DFT results

| compound | symmetry | case | theory | result |
|---|---|---|---|---|
| Ta$_{3}$Al$_{2}$N | #213 | (520) face | r2SCAN+rVV10 | surface energy 2.83 J/m2 |
| double perovskite Ba$_{2}$ScTaO$_{6}$ | #225 | - | DFT-HSE06 | volume 13.9 Å³/atom |